| Crystal | System | Method | Remark | Participation of the named motion in the band [%] |
|---|---|---|---|---|
| Si(100)-(2×1):H with one H bonded to each Si of every dimer | band of the rock of CH3 bonded to C (the lower in wavenumber of 2 such; 2 modes per cell) at the reacting site after the step Si-H* + Hf(MeCp)2Me(OMe) → Si-Hf(MeCp)2(OMe)* + CH4, supercell cross-section 1.2 nm² | r2SCAN+rVV10 | the product may have lower forms | 65 |
| amorphous InGaZnO4 with 6.9 OH per nm² | band of the wag of SiH2 bonded to two O (one mode per cell) at the reacting site after the step O-SiH2(NHtBu)* + H2O → O-SiH2(OH)* + tBuNH2 (earlier: SiH2(NHtBu)2 binds at O-H and loses NHtBu as tBuNH2), 1.2 nm² cell | r2SCAN+rVV10 | one small patch, and a learned potential made the glass; the product may have lower forms | 65 |
| surface-hydroxylated α-Al₂O₃(0001) with bridge-bonded OH at an areal density of 15.3 nm⁻² | band of the symmetric Al-O stretch of OH bonded to two Al and Ru (mixed with the Al-O stretch of O bonded to two Al and Ru; one mode per cell) at the reacting site after the step O-H* + RuCp2 → O-Ru(C5H5)* + CpH, supercell cross-section 1.4 nm² | r2SCAN+rVV10 | the product may have lower forms; less sure, as it couples to atoms that were held | 54 |
| hydroxyl-terminated monoclinic HfO₂(-111) with 2.3 terminal and 2.3 bridged OH per nm² | band of the torsion of OH bonded to Hf (mixed with the Hf-O stretch of OH bonded to Hf; 3 modes per cell), supercell cross-section 1.3 nm² | r2SCAN+rVV10 | - | 68 |
| α-cristobalite SiO₂(101) surface with 4.9 single silanol groups per nm² | band of the bend of OH bonded to Si (mixed with the motion of the slab's own bonds; one mode per cell) at the reacting site after the step O-SiMe3* + SiH2Cl2 → O-SiH2Cl* + SiMe3Cl (earlier: SiMe3(NMe2) binds at O-H and loses NMe2 as HNMe2), supercell cross-section 1.6 nm² | r2SCAN+rVV10 | the product may have lower forms; less sure, as it couples to atoms that were held | 67 |
| β-Si₃N₄(0001) with NH₂ and NH coverages of 6.0 and 6.0 nm⁻² | band of the bend of CH bonded to two C and Ru (mixed with the C-C stretch of CH bonded to two C and Ru; the 3rd highest in wavenumber of 4 such; 3 modes per cell) at the reacting site after the step N-H* + Ru(EtCp)(dmpd) → N-Ru(EtCp)* + Hdmpd (dmpd = 2,4-dimethylpentadienyl), supercell cross-section 1.5 nm² | r2SCAN+rVV10 | the product may have lower forms | 55 |